Computed values

Calculations on a regular O atom near the interface of amorphous Al2O3 on amorphous InGaZnO4 (1.6 Å into the amorphous InGaZnO4 from interface 2, total charge +1, reaction: O-H → H on another O, sought towards the channel's middle) with HISS (remark: one path at one site in one model; an end point may not be fully relaxed; may include a change elsewhere in the stack; the reactants have a lower arrangement; not checked against measurements) yield an activation barrier in the forward direction of 0.12 eV.

Calculations on a Si3≡Si• dangling bond near the SiO$_2$/Si(001) interface (0.7 Å into the Si from interface 2, total charge 0, reaction: Si-H → bare Si + H on a nearby anion) with r2SCAN (remark: one path at one site in one model; the same calculation in HSE06 missed its lab check) yield an activation barrier in the forward direction of 2.35 eV.

Calculations on an As dangling bond (backed by one Al, one Ga and one In) near the interface of Al2O3 on As-terminated In0.5Ga0.5As(001) (1.1 Å into the In0.5Ga0.5As from interface 1, the upper As-terminated (001) face of In0.5Ga0.5As against Al2O3, total charge 0, reaction: among the atoms of As• + H2O, a step that breaks O-H and forms As-H) with r2SCAN (remark: one path at one site in one model; a more direct path may be much lower; may include a change elsewhere in the stack; not checked against measurements) yield an activation barrier in the forward direction of 0.34 eV.

With r2SCAN+rVV10, we obtain for a Si dangling bond (backed by three O) near the interface of SiO2 on Si0.75Ge0.25(001) strained to Si (3.6 Å into the amorphous SiO2 from interface 2, total charge 0, reaction: Si• + HF → Si-F + H) (remark: one path at one site in one model; the released atom ends up bonded, not free; not checked against measurements) an activation barrier in the forward direction of 1.01 eV.

Calculations on an O vacancy near the interface of amorphous Al2O3 on amorphous InGaZn4O7 (2.2 Å into the amorphous InGaZn4O7 from interface 1, total charge +2, reaction: H in the O vacancy + H on a nearby anion → the vacancy + H2) with r2SCAN (remark: one path at one site in one model; the reactants have a lower arrangement; not checked against measurements) yield an activation barrier in the forward direction of 1.31 eV and a reaction energy (negative = exothermic) of 1.06 eV.

With r2SCAN, we obtain for Ge dangling bond back-bonded to two Ge and one O near the SiO$_2$/Ge(001) interface (0.6 Å into the Ge from interface 1, total charge 0, reaction: Ge-H → bare Ge + H in a nearby bond) (remark: one path at one site in one model; not checked against measurements) an activation barrier in the forward direction of 1.84 eV, an activation energy for the reverse reaction, E$_a$,r of 0.60 eV and a reaction energy (negative = exothermic) of 1.24 eV.

Calculations on a regular Si-N bond near the interface of nitrided SiO2 on 4H-SiC(11-20) (0.8 Å into the 4H-SiC from interface 1, total charge 0, reaction: among the atoms of Si-N + HF, a step that breaks F-H and forms Si-F and N-H) with HSE06 (remark: one path at one site in one model; a more direct path may be much lower; not checked against measurements) yield an activation barrier in the forward direction of 1.57 eV and an activation energy for the reverse reaction, E$_a$,r of 1.08 eV.

With r2SCAN, we obtain for a Si dangling bond (backed by two Ge and one O) near the interface of HfO2/SiO2 on Si0.75Ge0.25(001) strained to Si (0.4 Å into the Si0.75Ge0.25 from interface 4, the lower (001) face of Si0.75Ge0.25 against SiO2, total charge 0, reaction: Si-H → bare Si + H in a nearby bond) (remark: one path at one site in one model; the bonds that change differ from those named; the same calculation in HSE06 missed its lab check) an activation barrier in the forward direction of 2.83 eV, an activation energy for the reverse reaction, E$_a$,r of 1.24 eV and a reaction energy (negative = exothermic) of 1.59 eV.